ωB97X-D3(BJ) run on the gas-phase protolysis InF3 + CH3CH2OH → In(CH3CH2O)F2 + HF finished: reaction entropy at 298 K and 1 bar = -10.9 J/(mol K), zero-point contribution to the reaction enthalpy = -6.2 kJ/mol